According to r2SCAN, a neutral Nb vacancy in rhombohedral KNbO3 (R3m) (35-atom cell) has a net magnetic moment of the simulation cell (spin only) of 5 Bohr magnetons and a largest local spin magnetic moment μ_spin of 0.750 Bohr magnetons.

According to PBEsol, a neutral missing nitrogen atom (v_N) (site 1 of 2) in orthorhombic MgGeN₂ (periodic cell with 32 atoms) has a net magnetic moment of the simulation cell (spin only) of 1 Bohr magnetons and a largest local spin magnetic moment μ_spin of 0.229 Bohr magnetons.

At the AM05 level, a nickel atom occupying a copper lattice site (Ni_Cu) in cuprite Cu₂O (on 1 of 16 sublattice sites) shows a net magnetic moment of the simulation cell (spin only) of 0.975 Bohr magnetons and a largest local spin magnetic moment μ_spin of 0.522 Bohr magnetons.

At the PBEsol level, a neutral missing indium atom (v_In) (site 2 of 2) in In₂AlN₃ (Cmc2₁, orthorhombic) (periodic cell with 24 atoms) shows a net magnetic moment of the simulation cell (spin only) of 3.001 Bohr magnetons.